Hf<sub>3</sub>B<sub>4</sub> (#71) / HSE06 / volume 11.6 Å³ per atom
ScAlCl<sub>6</sub>, 2D slab / HSE06 / computed E<sub>gap</sub> 5.38 eV
Ta<sub>4</sub>Cr<sub>2</sub>C<sub>3</sub> (#156) / PET-OMat-S (machine-learned potential) (remark: without LO-TO splitting) / highest optical phonon frequency at Γ 669 1/cm
CuTePSe (#160) / SCAN+rVV10 / volume 23.6 Å³ per atom
BaCrFeP<sub>2</sub>O<sub>8</sub> (#146) / r2SCAN / maximum local spin moment 3.350 Bohr magnetons
V<sub>3</sub>Cr<sub>5</sub> (#65) / MGGAC / density of electronic states g(E) within roughly 0.2 eV on either side of the Fermi level 0.583 states/eV per atom
TeSe (#186) / PET-OMAD-S (machine-learned potential) / formation enthalpy 0.40 eV atom⁻¹
AgCu<sub>4</sub>CoSn<sub>2</sub> (#25), biaxially strained by +2% in the (010) plane, cell otherwise fixed / PBEsol (remark: doubtful) / magnetization M 0.09 Bohr magnetons per atom
LiNaAl<sub>2</sub>Se<sub>4</sub> (#121) / HSE06 / computed smallest direct gap 3.002 eV / harmonic mean of the directional hole effective masses 1.137 m₀
C8H18N2S4 (C2/m) / HSE06+D3 / computed smallest direct gap 3.263 eV
K2PbSnGeS4 (Cm), on the lattice of K2PbSnGeSe4 / r2SCAN / median of the optical transition energies 4.330 eV
SrCaOsH<sub>6</sub> (#216) / r2SCAN / formation enthalpy -0.68 eV atom⁻¹
PtPd<sub>3</sub>P (#12), (001) biaxial strain, ε = +2% / mBEEF / density of electronic states g(E) within roughly 0.2 eV on either side of the Fermi level 0.413 states/eV per atom / energy relative to the unstrained structure 12.50 meV/atom / mean in-plane normal stress in the tension-positive convention 6.254 GPa
Ag9Pt (Pmmm) / r2SCAN / volume 17.0 Å³ per atom
C<sub>14</sub>H<sub>22</sub>CuN<sub>4</sub> (#2) / optB88-vdW+U (remark: doubtful) / electron band mass 5.23 m₀
SrCaMg<sub>4</sub>Al<sub>4</sub>N<sub>8</sub> (#1) / HSE06 / longest Sr bond length in the first coordination shell 2.836 angstrom